First-principles data

formula, space group, case, functional, remark, result
Hf4InGa, "P4/mcc, tetragonal", -, DFT-HSE06, -, DOS near EF (about ±0.4 eV) 0.755 states/eV per atom
gupeiite (Fe3Si), -, "Rh at the Fe position (next to 8 Fe), 1-in-24 replacement", DFT-PBEsol, -, DOS near EF (about ±0.4 eV) 1.018 states/eV per atom; DOS spin polarization near EF 21.33 %; total magnetization of the cell 33.44 Bohr magnetons; highest spin magnetic moment among all atomic sites 2.458 Bohr magnetons
PtNi3GeSi3, "R3, rhombohedral", -, AM05, "doubtful: the average over energy may be far from the value at the Fermi level itself, and can even change the other way", DOS near EF (about ±0.4 eV) 0.401 states/eV per atom
MnSn2, I4/mcm, "Lu substituting for Sn, 1 in 16", mBEEF, -, DOS near EF (about ±0.4 eV) 0.622 states/eV per atom; DOS spin polarization near EF -33.38 %; total magnetization of the cell 27.84 Bohr magnetons; highest spin magnetic moment among all atomic sites 3.736 Bohr magnetons
W2ReO9, "Cmmm, orthorhombic", "Nb at the W position, 1-in-4 replacement", DFT-PBEsol, -, DOS near EF (about ±0.4 eV) 0.082 states/eV per atom
HfTe3, "P21/m, monoclinic", -, DFT-r2SCAN, -, DOS near EF (about ±0.4 eV) 0.277 states/eV per atom
WPd12, "Im-3, cubic", "Au at the Pd position, 1-in-24 replacement", HSEsol, -, DOS near EF (about ±0.4 eV) 0.618 states/eV per atom
HfAgGe2, P4/nmm, "Al substituting for Ge (next to 4 Ge and 4 Hf), 1 in 16", BEEF-vdW, -, DOS near EF (about ±0.4 eV) 0.414 states/eV per atom
InAu3Sn3, "R-3, rhombohedral", -, DFT (LDA), -, DOS near EF (about ±0.4 eV) 0.414 states/eV per atom
PtCu3, Pm-3m, "Re substituting for Cu, 1 in 24", DFT-PBEsol, -, DOS near EF (about ±0.4 eV) 0.436 states/eV per atom
HoB12, "Fm-3m, cubic", -, LDA+U+SOC, -, DOS near EF (about ±0.4 eV) 0.082 states/eV per atom; highest spin magnetic moment among all atomic sites 3.783 Bohr magnetons; largest magnitude of the atomic orbital moment μL 3.661 Bohr magnetons
LaRh2Si2N, I4/mmm, -, r2SCAN+rVV10, -, DOS near EF (about ±0.4 eV) 0.370 states/eV per atom
CuO, "P42/mmc, tetragonal", "S at the O position, 1-in-16 replacement", DFT-PBEsol, "doubtful: a missing or small moment may come from starting with too little spin, or none", DOS near EF (about ±0.4 eV) 0.547 states/eV per atom
TiNbZn2, "P4/mmm, tetragonal", "neutral Zn vacancy defect, supercell size: 32 atoms", r2SCAN+SOC, -, DOS near EF (about ±0.4 eV) 0.711 states/eV per atom
In3Se4, "R-3m, rhombohedral", -, SG4, -, DOS near EF (about ±0.4 eV) 0.182 states/eV per atom
Fe4Co3Ni, "Pmmm, orthorhombic", -, BEEF-vdW, -, DOS near EF (about ±0.4 eV) 0.954 states/eV per atom; DOS spin polarization near EF -71.51 %; highest spin magnetic moment among all atomic sites 2.717 Bohr magnetons
Cu2PdSn, Pmn21, "neutral Sn vacancy, 32-atom cell", DFT-PBEsol, -, DOS near EF (about ±0.4 eV) 0.371 states/eV per atom
Al2NP, "P-4m2, tetragonal", "neutral Cu interstitial, supercell size: 32 atoms", rMS-RPBEl, -, DOS near EF (about ±0.4 eV) 0.070 states/eV per atom
NiCu2Al, I-4m2, -, r2SCAN+rVV10, -, DOS near EF (about ±0.4 eV) 0.386 states/eV per atom
Zr3GaN2, "P63/mmc, hexagonal", -, DFT-HSE06, -, DOS near EF (about ±0.4 eV) 0.350 states/eV per atom
La2Ag3GaAl4, P-4m2, -, r2SCAN+SOC, -, DOS near EF (about ±0.4 eV) 0.447 states/eV per atom
ZrFe10Si2, C2/m, "Sn substituting for Si, 1 in 4", DFT-HSE06, -, DOS near EF (about ±0.4 eV) 0.369 states/eV per atom; DOS spin polarization near EF -21.88 %; total magnetization of the cell 51.23 Bohr magnetons; highest spin magnetic moment among all atomic sites 3.070 Bohr magnetons
Hf2TaPt9, "P4/mmm, tetragonal", -, vdW-DF3-opt1, -, DOS near EF (about ±0.4 eV) 0.644 states/eV per atom
MgLaCoAl2, "P4/mmm, tetragonal", "neutral Al-on-La antisite, supercell size: 30 atoms", DFT-PBEsol, -, DOS near EF (about ±0.4 eV) 0.502 states/eV per atom